Simulation summary

Sr2NbRuO6 [I4/m, tetragonal] by GGA-PBE -> density of electronic states g(E) within roughly 0.2 eV on either side of the Fermi level 0.327 states/eV per atom, spin polarisation in the vicinity of the Fermi level -81.63 %, largest on-site spin moment 0.648 Bohr magnetons
PtSeTe, two-dimensional crystal by PBE+SOC -> density of electronic states g(E) within roughly 0.2 eV on either side of the Fermi level 0.340 states/eV per atom
WNbS3Se, sheet, +1.5% uniaxial strain in its plane, at right angles to a shortest lattice vector by GGA-PBE -> density of electronic states g(E) within roughly 0.2 eV on either side of the Fermi level 0.510 states/eV per atom, E_strain 2.097 meV per atom, uniaxial stress (tension positive) 1.597 N/m
SrZrGaSb [Amm2, orthorhombic], -1% [100] uniaxial strain by GGA-PBE -> density of electronic states g(E) within roughly 0.2 eV on either side of the Fermi level 0.651 states/eV per atom, Fermi velocity averaged over the Fermi surface 3.417 10⁵ m/s, uniaxial stress σ (positive in tension) -0.517 GPa
ruthenium tetraboride [Pnnm, orthorhombic] by DFT-LDA -> density of electronic states g(E) within roughly 0.2 eV on either side of the Fermi level 0.250 states/eV per atom
ordered Hf0.5Ti0.5Si2 [Amm2, orthorhombic] by LAK -> density of electronic states g(E) within roughly 0.2 eV on either side of the Fermi level 0.204 states/eV per atom
PbZnSeTe [R3m, rhombohedral], in the unit cell of PbCdSeTe by GGA-PBEsol (remark: doubtful) -> density of electronic states g(E) within roughly 0.2 eV on either side of the Fermi level 0.042 states/eV per atom
Ag5Ge2 [R-3m], +1% biaxial strain in the (10-10) plane, other dimensions held by GGA-PBEsol -> density of electronic states g(E) within roughly 0.2 eV on either side of the Fermi level 0.317 states/eV per atom, E_strain 1.926 meV per atom, average in-plane stress (σ_xx + σ_yy)/2 (tensile > 0) 1.842 GPa
ordered Ga0.5Al0.5Sb [C2/m, monoclinic], +2% (001) biaxial strain by revPBE (remark: doubtful: the k-mesh, or the interpolation on it, may be too coarse) -> density of electronic states g(E) within roughly 0.2 eV on either side of the Fermi level 0.366 states/eV per atom, Fermi velocity averaged over the Fermi surface 9.325 10⁵ m/s
NaHg3 [Pm-3m, cubic] by GGA-PBEsol -> density of electronic states g(E) within roughly 0.2 eV on either side of the Fermi level 0.316 states/eV per atom, Fermi velocity averaged over the Fermi surface 9.832 10⁵ m/s
TaNbWC3 [Imm2, orthorhombic] by DFT-LDA -> density of electronic states g(E) within roughly 0.2 eV on either side of the Fermi level 0.399 states/eV per atom
rock salt yttrium monosulfide by LAK -> density of electronic states g(E) within roughly 0.2 eV on either side of the Fermi level 0.463 states/eV per atom, Fermi velocity averaged over the Fermi surface 8.641 10⁵ m/s
cobalt dibromide, two-dimensional crystal, ε = +2.4% along the shortest lattice translation, zero transverse strain by GGA-PBEsol -> density of electronic states g(E) within roughly 0.2 eV on either side of the Fermi level 1.505 states/eV per atom, spin polarisation in the vicinity of the Fermi level -91.85 %, largest on-site spin moment 2.369 Bohr magnetons, E_strain 1.291 meV per atom, uniaxial stress (tension positive) 0.763 N/m
FePtNi3 [I4mm, tetragonal], (001) plane strained biaxially by +2%, remaining dimensions unchanged by GGA-PBE -> density of electronic states g(E) within roughly 0.2 eV on either side of the Fermi level 1.399 states/eV per atom, spin polarisation in the vicinity of the Fermi level -69.82 %, largest on-site spin moment 2.818 Bohr magnetons, E_strain 12.55 meV per atom, average in-plane stress (σ_xx + σ_yy)/2 (tensile > 0) 7.911 GPa
NbMo3As4 [Pm, monoclinic], +1% (001) biaxial strain by PW91 -> density of electronic states g(E) within roughly 0.2 eV on either side of the Fermi level 0.555 states/eV per atom
theta-Ni2Si [P63/mmc], at 6 GPa by GGA-PBEsol -> density of electronic states g(E) within roughly 0.2 eV on either side of the Fermi level 0.552 states/eV per atom
dimolybdenum nitride [R-3m, rhombohedral] by GGA-PBEsol -> density of electronic states g(E) within roughly 0.2 eV on either side of the Fermi level 0.564 states/eV per atom, Fermi velocity averaged over the Fermi surface 4.133 10⁵ m/s
HfMoSi [F-43m, cubic], in the unit cell of HfCoSi by r2SCAN+rVV10 (remark: doubtful) -> density of electronic states g(E) within roughly 0.2 eV on either side of the Fermi level 0.394 states/eV per atom
Ba2TaSnO6 [P4/mmm, tetragonal], +1.2% (001) biaxial strain by WC (remark: doubtful) -> density of electronic states g(E) within roughly 0.2 eV on either side of the Fermi level 0.096 states/eV per atom
Ga2AuBi3 [P6/mmm, hexagonal] by PBE+D3(BJ) -> density of electronic states g(E) within roughly 0.2 eV on either side of the Fermi level 0.480 states/eV per atom
ReVS2Se2 [P3m1, trigonal] by PBE+D3(BJ) -> density of electronic states g(E) within roughly 0.2 eV on either side of the Fermi level 0.849 states/eV per atom
Ga2AlP3 [P-3m1, trigonal], in the unit cell of In2AlP3 by GGA-PBE -> density of electronic states g(E) within roughly 0.2 eV on either side of the Fermi level 0.594 states/eV per atom
NiCoPt2 [Cmmm, orthorhombic], +2% (010) biaxial strain by vdW-DF-cx -> density of electronic states g(E) within roughly 0.2 eV on either side of the Fermi level 1.338 states/eV per atom, Fermi velocity averaged over the Fermi surface 2.817 10⁵ m/s, spin polarisation in the vicinity of the Fermi level -59.17 %, largest on-site spin moment 1.831 Bohr magnetons
rock salt zirconium mononitride [Fm-3m, cubic], +2% (001) biaxial strain by revPBE+SOC -> density of electronic states g(E) within roughly 0.2 eV on either side of the Fermi level 0.354 states/eV per atom, Fermi velocity averaged over the Fermi surface 9.591 10⁵ m/s